Computed values

Compound; Symmetry; Method; Net magnetic moment [μB per atom]
bismuth thioiodide; I4_1md; r2SCAN; 0.00